formula; symmetry; case; functional; remark; average DOS within approximately ±0.4 eV of the Fermi level [states/eV per atom]
Nb2CN; R-3m, no. 166; -; DFT (LDA); -; 0.331
Ba2ZrNbO6; Fm-3m; Fe substituting for Nb, 1 in 4; PW91; doubtful; 0.156